DFT results

r2SCAN+U gives FeAl(PO4)2 in P1 a mean atomic volume of 13.9 Å³/atom. r2SCAN+U gives GaCrVO4 in Imma a mean atomic volume of 10.4 Å³/atom. r2SCAN predicts that Cs3TiF7 in P4/mbm has a magnetization M of 0.00 Bohr magnetons per atom. Experiment gives CdP2 (Pna21) a density of 4.19 g/cm³ (α, single crystal, directly measured density). r2SCAN+rVV10 gives α-CdP2 a density ρ of 4.18 g/cm3, an energy relative to competing phases of -28 meV/atom and a cohesive energy per atom of 2.98 eV atom⁻¹. r2SCAN+rVV10 predicts that CsK2Au3As2 in R-3m has a mean atomic volume of 28.1 Å³/atom. r2SCAN gives KCuMoS4 in C2 a mean atomic volume of 25.1 Å³/atom. PBE predicts that CaNiC2 in Cc has a calculated smallest direct gap of 0.72 eV. PBE gives YPdB4 in Cmmm a density ρ of 6.25 g/cm3, an energy relative to competing phases of 103 meV/atom, a cohesive energy per atom of 5.94 eV atom⁻¹ and a D(EF) of 0.34 per eV per atom. r2SCAN gives ScRuPdAl in F-43m a density ρ of 7.67 g/cm3, an energy relative to competing phases of -31 meV/atom, a cohesive energy per atom of 5.36 eV atom⁻¹ and a D(EF) of 0.18 per eV per atom. HSE06 predicts that Tl2SiOF4 in P4/mbm has a calculated smallest direct gap of 3.94 eV. r2SCAN+rVV10 gives Cs3Mo2Br9 in R3m a density ρ of 4.67 g/cm3 and a cohesive energy per atom of 3.35 eV atom⁻¹. In the lab, Lu2Co17 (Th2Ni17 type, P63/mmc) shows a density of 9.41 g/cm³. r2SCAN gives Lu2Co17 in R-3m a density ρ of 9.60 g/cm3, an energy relative to competing phases of -18 meV/atom, a cohesive energy per atom of 4.77 eV atom⁻¹ and a D(EF) of 0.84 per eV per atom. HSE06 gives Na4P2S7 in C2 a calculated band-gap energy of 3.81 eV. r2SCAN+rVV10 gives MnMoCl6 in R-3 a mean atomic volume of 22.1 Å³/atom. HSE06 predicts that MgBe2(PO4)2 in P-4 has a formation energy per atom of -2.62 eV atom⁻¹. r2SCAN+rVV10 gives RbCdI3·H2O in Cc a magnetization M of 0.00 Bohr magnetons per atom. a learned potential, on a structure that the potential relaxed and DFT didn't predicts that MgMo2Ge2 in P4/mbm has a MLIP-relaxed volume (no DFT relaxation) of 15.50 Å³/atom, an E_f (MLIP energy and geometry, not DFT-relaxed) of -0.061 eV atom⁻¹ and a MLIP energy above competing phases (MLIP-relaxed structure, no DFT relaxation) of 158 meV/atom. r2SCAN gives Au2HfCl4F2 in Fmmm a mean atomic volume of 25.6 Å³/atom. r2SCAN+rVV10 gives BaFeN in P4/nmm a maximum local magnetic moment of 2.55 Bohr magnetons, a saturation magnetisation μ_0M_s of 0.00 T, a magnitude of the spin polarization at the Fermi level of 0.0 % and a FM stabilisation energy against the most favourable competing order of -79 meV per magnetic atom. r2SCAN gives GdGaF6 in Fm-3m a magnetization M of 0.88 Bohr magnetons per atom. r2SCAN predicts that WCo7P2 in I4/mmm has a calculated band-gap energy of 0.00 eV. As measured, BiF3 (phase not stated) has a density of 8.32 g/cm³ and a cohesive energy of 3.47 eV per atom (heats of formation). r2SCAN gives BiF3 in P-3m1 a density ρ of 6.69 g/cm3 and a cohesive energy per atom of 3.78 eV atom⁻¹. In experiments on PbF2 (Pnma), the formation enthalpy is -664 kJ/mol, or -2.294 eV/atom (orthorhombic). r2SCAN+rVV10 predicts that alpha-PbF2 in Pnma has a formation energy per atom of -2.60 eV atom⁻¹. As measured, BaHI (P4/nmm) has a density of 4.8 g/cm³ (PbClF type, 298 K). r2SCAN+rVV10 predicts that BaHI in P4/nmm has a density ρ of 5.16 g/cm3, an energy relative to competing phases of -51 meV/atom and a cohesive energy per atom of 3.47 eV atom⁻¹. r2SCAN+rVV10 gives CsGdZnSe3 in Cmcm a magnetization M of 0.00 Bohr magnetons per atom. r2SCAN gives a (1 1 1) slab of NbNiB in Cmcm (spin-unpolarized) a surface energy σ of 2.67 J m⁻². r2SCAN gives Li3SbS4 in P-43m a mean atomic volume of 28.7 Å³/atom. r2SCAN+rVV10 gives TlTaS3 in Pnma a density ρ of 6.23 g/cm3, an energy relative to competing phases of 47 meV/atom and a cohesive energy per atom of 4.90 eV atom⁻¹. r2SCAN predicts that KMn2N2 in I4/mmm has a maximum local magnetic moment of 3.04 Bohr magnetons, a saturation magnetisation μ_0M_s of 0.00 T, a magnitude of the spin polarization at the Fermi level of 0.0 % and a FM stabilisation energy against the most favourable competing order of -281.4 meV per magnetic atom. r2SCAN predicts that NbVMoO8 in P1 has a magnetization M of 0.00 Bohr magnetons per atom. r2SCAN gives K2TeO3 in P-3 a density ρ of 3.49 g/cm3, an energy relative to competing phases of -104 meV/atom and a cohesive energy per atom of 3.72 eV atom⁻¹. r2SCAN+U+rVV10 gives KMnCl3 in I4/mcm a magnetization M of 0.00 Bohr magnetons per atom.